First-principles data

1. Ir₇Sc₄Si₆ [Im-3m]: anisotropic Eliashberg theory in r2SCAN anisotropic Eliashberg T_c (r2SCAN) 0.0 K
2. Ga₃ZnTi₂ [Cmmm]: anisotropic Eliashberg theory in r2SCAN anisotropic Eliashberg T_c (r2SCAN) 0.0 K